single oxygen adatom on a bare InP(110) surface / transition-state theory on r2SCAN+rVV10 (remark: this method missed its lab check on barriers) / k$_{hop}$,2 per path, second-easiest direction (T = 25 °C): 3.8e-25 s⁻¹ / k$_{hop}$,2 per path, second-easiest direction (T = 100 °C): 1.1e-17 s⁻¹ / k$_{hop}$,2 per path, second-easiest direction (T = 250 °C): 3.7e-09 s⁻¹ / k$_{hop}$,2 per path, second-easiest direction (T = 400 °C): 0.00020 s⁻¹
protonolysis reaction MoI$_{4}$(g) + N$_{2}$H$_{4}$(g) → Mo(NH$_{2}$NH)I$_{3}$(g) + HI(g) / PBE0-D3(BJ)//ωB97X-D3(BJ) (remark: the same calculation in ωB97M-V missed its lab check on transition metals' reaction enthalpies) / enthalpy of reaction at 298 K: 3.9 kJ mol⁻¹
TiB$_{2}$ in P6/mmm, no. 191, vacancy-mediated Ge diffusion, Ti-site species + V_Ti pair, chemical-potential range cut off by elemental precipitation or spontaneous vacancies, stability against other compounds not imposed / RPBE on r2SCAN geometries (remark: the same calculation in r2SCAN missed its lab check; may not be converged with the cell's size; diffusion in real samples may be far faster) / Q with thermal equilibrium vacancies (Ti-rich limit): 8.86 eV / Q with thermal equilibrium vacancies (B-rich limit): 5.75 eV
protonolysis reaction Sn(CH$_{3}$)$_{4}$(g) + CH$_{3}$CH$_{2}$OH(g) → Sn(CH$_{3}$CH$_{2}$O)(CH$_{3}$)$_{3}$(g) + CH$_{4}$(g) / transition-state theory with Eckart tunneling on r2SCAN-D4//ωB97X-D3(BJ) (remark: the same calculation in ωB97M-V missed its lab check on rates) / log₁₀ of the second-order rate constant (cm³ molecule⁻¹ s⁻¹) in the infinite-pressure limit at 100 °C: -29.7 / log₁₀ of the second-order rate constant (cm³ molecule⁻¹ s⁻¹) in the infinite-pressure limit at 200 °C: -26.5 / log₁₀ of the second-order rate constant (cm³ molecule⁻¹ s⁻¹) in the infinite-pressure limit at 300 °C: -24.3 / log₁₀ of the second-order rate constant (cm³ molecule⁻¹ s⁻¹) in the infinite-pressure limit at 400 °C: -22.7
amorphous SiBCN with 8 at.% H (Si$_{28}$B$_{24}$N$_{54}$C$_{8}$H$_{10}$ model), reaction Si-N + CH3OH → Si-OCH3 + H-N of one molecule with one Si-N bond, at one 1.77 Å bond picked for a low transition state, with the attacked Si bonded to 3 N and 1 C, and the leaving N to 1 H, 1 B and 1 Si at angles of 108° and 146° to the bond, with the molecule beside it, before it reacts / r2SCAN+rVV10 (remark: the glass is a bond-switching model; other bonds change too) / Bader charge on Si at the site of attack: 2.97 e / Bader charge of the leaving nitrogen: -1.90 e / Bader charge of the oxygen from the molecule: -1.30 e / AIM charge on the hydrogen atom being transferred: 0.66 e
β-Si$_{3}$N$_{4}$(10$\bar{1}$0) with 4.5 NH$_{2}$ and 4.5 NH per nm², after adsorbing 4.5 HCl per nm², removal of one surface atom as NH3(g), 1.32 nm² supercell / rev-vdW-DF2//r2SCAN+rVV10 (remark: not checked against measurements; an upper bound) / energy cost of removal at the easiest site found, with any ligands abstracted from the surface: 1.47 eV
the first intermediate in the aqueous cleavage of the Si-O bond of Si(OSiH3)F2-OSiH3 (a cluster model of SiO2) by acid hydrolysis with H3O⁺, 1 further explicit water, etchant at 1 mol/L, associative path; at this point: adduct / B3LYP-D4/C-PCM / Si(central)–O(leaving) bond length: 1.617 angstrom
bixbyite In2O3 in Ia-3, Al on In's site next to N on O's site, charge 0, spin 1/2, on the In site with 6 O at a mean 2.18 Å, about C1 symmetry, nucleus: O with 1 Al at 2.01 Å and 3 In at 2.21 to 2.26 Å, 2.68 Å from the atom with the most spin / DD-PBE0 on HSE06 geometries / ¹⁷O Fermi contact term: -20.6 MHz / ¹⁷O anisotropic hfi parameter (A∥ − a)/2: -11.3 MHz / ¹⁷O NQCC: 2.18 MHz / net spin within the atom's Voronoi cell: 0.065 electrons
0.25 ML O(fcc)/Ir(111)-(2×2), Si atom (in Br2Si; bonded to 2 Br, and to O and Ir of the surface) of reacted SiBr4 (split into Br2Si (on Ir and O) and 2 × Br (on Ir)), at a coverage of 0.98/nm² / r2SCAN ΔSCF on r2SCAN+rVV10 geometries (remark: its lab check passed, but had no case like this; other products may be lower) / Si 2p3/2 core-level binding energy relative to E$_{F}$ (calibrated against one experimental peak): 100.57 eV
amorphous In-Ga-Zn oxide (In:Ga:Zn = 5:1:6), O atom (neighbours Zn at 2.02 Å (which has 4 O), Ga at 2.07 Å (5 O), Zn at 2.10 Å (4 O), In at 2.21 Å (5 O); 3.83 Å from the defect) at an O vacancy (charge +2; the missing O was bonded to 4 Zn; nearest metals Zn at 2.0 Å, Zn at 2.1 Å, Zn at 2.1 Å, Zn at 2.3 Å and Ga at 3.3 Å), 1 eV broadening, energy scale calibrated to ZnO's measured peak / r2SCAN with a full core hole (remark: such values missed their lab check; a learned potential made the glass) / E$_{onset}$ (O K-edge, σ = 0.25 Mb): 531.16 eV / intensity-weighted mean energy of the O K-edge absorption (528–548 eV): 538.42 eV / O K-edge XAS peak position (1st of 4 peaks): 532.1 eV / energy position of oxygen K-edge XANES peak 2 of 4: 534.3 eV / O K-edge photoabsorption peak location (no. 3 of 4): 535.9 eV / O K-edge XAS peak position (4th of 4 peaks): 541.0 eV
a-GaZnO (Ga:Zn = 5:1), Ga atom (neighbours O at 1.84, 1.84 and 1.86 Å; H at 1.62 Å; nearest metal Ga at 3.05 Å; 1.62 Å from the defect) at an O vacancy with one H 2.2 Å away (charge -1; as H on metal; the missing O was bonded to 2 Ga and 1 Zn; the metals nearest to the vacant site are Ga at 1.6 Å, Ga at 1.7 Å, Zn at 2.4 Å, Ga at 3.0 Å and Ga at 3.1 Å) / r2SCAN (remark: not checked against measurements; a learned potential made the glass; metals trap two of the electrons; without the cell's charged background, about 0.2 eV higher per unit of positive charge; with the core hole its sign may differ) / Ga 1s XPS binding energy shift (initial-state approximation) referenced to the mean of all Ga sites in the defect-free film: 0.58 eV / initial-state Ga 1s core-level binding energy shift relative to the same atom in the defect-free structure: 0.25 eV
outward N migration at the Si-terminated MoSi$_{2}$(10$\bar{1}$1) surface (hexagonal phase), surface coverage of 5.6 N atoms per nm², 4 per supercell, most weakly adsorbed atom going from its most favorable site no deeper than 2.15 Å to its most favorable surface site, the rest left on the surface / rev-vdW-DF2 (remark: not checked against measurements; the layer reconstructs the surface, and other reconstructions may be lower; metastable, as a structure with another adatom moved lies lower; a whole plane shifted sideways, so it may depend on the slab's size; a lower route may have been missed; the saddle leads to a state with another adatom moved; not the effective barrier, as the route passes a lower minimum that would trap the atom) / saddle-point energy relative to the initial site, ZPE not included: 0.78 eV
ZB GaAs, B$_\text{Ga}$–As$_\text{Ga}$ pair, charge +1, spin 1/2, about Cs symmetry, nucleus: Ga with 4 As at 2.45 to 2.49 Å, 5.72 Å from the atom with the most spin / r2SCAN on HSE06 geometries / net spin within the atom's Voronoi cell: 0.023 electrons
a free-standing (011) film of 8 cation layers cut from polar orthorhombic (Pca21) ZrO2, polar axis c, with 5 H2O taken up on each face per 38 Å² cell / one-shot HSE06 on r2SCAN+rVV10 orbitals and geometries (remark: the same calculation in r2SCAN+rVV10 missed its lab check; includes the effect of the field from its faces' net charge; the bare film is only metastable) / total-energy change on adsorption per H$_{2}$O added to the pristine slab (negative if stabilizing): -0.946 eV
H interstitial in amorphous In-Zn-O (In:Zn = 1:2), 156-atom supercell, sample 3 / r2SCAN (remark: a learned potential made the glass; the activation energy is too high, to judge by measurements) / E$_{m}$ (long-range, from the deepest site), q = +1: 1.29 eV
amorphous phase of In-Ga-Zn-O with 1:1:2 cation stoichiometry, Ga atom (bonded to 5 O; to 4 O without the defect; 2.54 Å from the defect) at interstitial H (charge -1; as a hydroxyl; nearest metals Zn at 2.5 Å, Ga at 2.5 Å, Zn at 2.6 Å, Ga at 2.7 Å and Zn at 2.8 Å) / LAK on r2SCAN geometries (remark: such values missed their lab check; a learned potential made the glass; metals trap two of the electrons, and in HSE06 such forms are almost never as stable as charge +1; includes a lasting rearrangement of the glass) / NQCC C_Q for Ga-71: 9.2 MHz